| Crystal | Case | Method | Remark | Wavenumber of the stiffest harmonic H mode [1/cm] | Bader charge of H [e] |
|---|---|---|---|---|---|
| H interstitial in amorphous InGaZnO4 (cooling rate 3 K/ps) | defect charge -1, H bridging Zn and Ga at 1.59 and 1.74 Å respectively, H to nearest O 2.36 Å | DFT-r2SCAN | a learned potential made the glass; this method's wavenumbers just missed their lab check | 1902 | -0.45 |